crystalline HfTi/a-HfO2 gate stack
functional: r²SCAN
remark: a learned potential made the glass; this method failed its lab check
effective work function: 3.621 eV

RhPb2–AlN(000-1) interface
functional: r²SCAN
interface energy E_int: 2.04 J m-2

Be–BP(110) interface
functional: r²SCAN
interface energy E_int: 2.22 J m-2

Ta2Se3(10-1)/Au(110)
functional: r²SCAN+rVV10
ideal work of separation (W_sep): 1.03 J m-2
shortest nearest-neighbour distance across the interface: 2.55 angstrom
work function difference (Ta2Se3 minus Au): -0.49 eV